First-principles data

Na2Mg3Br8 (sodium magnesium bromide) [R-3m], (01-15) surface plane | r²SCAN | γ_surf: 0.22 J/m²
ZrFe3Ge2 (zirconium iron germanide) [P6_3/mmc], (0001) surface plane | r²SCAN | γ_surf: 1.81 J/m²
monoclinic digallium trisulfide, (201) surface plane | r²SCAN | γ_surf: 0.43 J/m²
Th-Fe-Co compound ThFeCo4 [P-6m2], (11-21) surface plane | r²SCAN | γ_surf: 1.93 J/m²